Calculated properties

1. Sr2SnTiO6 (space group Fm-3m): SevenNet-0 (machine-learned potential) volume 13.1 Å³ per atom
2. rhombohedral NiBi2HfO6 (space group R3): PBE+U mean electron mass 0.68 electron masses
3. tetragonal Ba2RuTaO6 (space group P4/mmm), biaxial ε_∥ = +1%, (001) plane: DFT-PBE lattice constant a 4.136 Å, lattice constant c 8.097 Å, density 7.823 g/cm³, mean distance to the nearest neighbour 2.179 Å, shortest distance from Ru to its first shell of neighbours 2.068 Å, longest distance from Ru to its first shell of neighbours 2.084 Å
4. rhombohedral NiFe (space group R-3m): DFT-PBEsol (remark: doubtful: it includes the strain energy of another functional's geometry) energy relative to the P4mm structure 45.81 meV/atom
5. FeB-type TiSi (space group Pnma), +3.6% equibiaxial strain in (001), other strain components zero: DFT (r2SCAN) theoretical band gap 0.00 eV [experiment: unstrained TiSi (Pnma): band gap = 0 eV (metallic, no gap)]
6. In2NP (space group P3m1): PBE+D3(BJ) density of states within about 0.2 eV of the Fermi level 0.122 states/eV per atom
7. cubic Cs2AgInF6 (space group Fm-3m), at the lattice parameters of Cs2NaInF6: DFT-PBEsol shear modulus (Hill average) 16.48 GPa, Young's modulus (Hill average) 45.38 GPa, elastic constant C11 93.52 GPa, elastic constant C12 45.38 GPa, elastic constant C44 12.73 GPa
8. orthorhombic LiInHf2O6 (space group Pmm2): DFT-PBEsol volume 14.0 Å³ per atom
9. ScIn2GaO6 (space group P-6m2): DFT-PBE theoretical band gap 1.72 eV
10. hexagonal TaCr5N6 (space group P-6m2), biaxial ε_∥ = -1.5%, (0001) plane: DFT-PBE density of states within about 0.4 eV of the Fermi level 0.636 states/eV per atom, energy relative to the unstrained cell 9.172 meV/atom, mean in-plane stress, positive in tension -11.48 GPa
11. monoclinic Cs2Y2S3O (space group Pm): MS2 mean electron mass 0.52 electron masses
12. InGaAl2N4 (space group Cm), -1.2% uniaxial strain along [010]: SevenNet-l3i5 (machine-learned potential) volume 12.1 Å³ per atom
13. δ′-NbN, biaxial ε_∥ = -2%, (10-10) plane: DFT-PBEsol lattice constant c 5.396 Å, density 8.749 g/cm³, mean distance to the nearest neighbour 2.165 Å, shortest distance from N to its first shell of neighbours 2.165 Å, longest distance from N to its first shell of neighbours 2.185 Å, strain normal to the (10-10) plane 1.341 % [experiment: unstrained NbN (δ', anti-NiAs type, P63/mmc): a = 2.968, c = 5.535 Å (nominal formula, NbNx); unstrained NbN (δ, cubic, B1 (rock-salt), Fm-3m): density = 8.47 g/cm³ (calculated from X-ray lattice constants)]
14. rhombohedral Ca3WO6 (space group R-3): DFT (r2SCAN) lattice constant a 9.389 Å, lattice constant c 11.00 Å, density 4.745 g/cm³, mean distance to the nearest neighbour 2.046 Å, shortest distance from W to its first shell of neighbours 1.933 Å, longest distance from W to its first shell of neighbours 1.940 Å
15. trigonal In3GaTe2Se2 (space group P3m1), uniaxially strained by +1.6% along [11-20]: PBE+D3(BJ) lattice constant a 4.122 Å, lattice constant c 16.85 Å, density 5.484 g/cm³, mean distance to the nearest neighbour 2.709 Å, shortest distance from Se to its first shell of neighbours 2.580 Å, longest distance from Se to its first shell of neighbours 2.689 Å
16. monoclinic K2Fe2O3F2 (space group C2/m): PBE+U theoretical gap between filled and empty bands at the mesh's k-points, which can be wider than the band gap (0 if under 0.1 eV) 3.13 eV